(11-20)-oriented NbSiC₂ surface [R3m], film 6.4 angstroms in thickness | DFT-PBEsol | conduction band minimum below the vacuum level 4.1 eV
(100)-oriented sodium zinc antimonide surface [P4/nmm], film 4.4 angstroms in thickness | DFT (LDA) | surface energy γ 0.6 J/m2